Simulation summary

Calculations on monoclinic Ca₃SnPb₂Hg₃O₆Cl₆ (space group Cm, no. 8) with HSE12s (remark: doubtful: it includes the strain energy of another functional's geometry) yield an energy of mixing ΔE_mix (reference states: CaPbHgO₂Cl₂ and CaSnHgO₂Cl₂, both in space group Cm) of -4.623 meV/atom.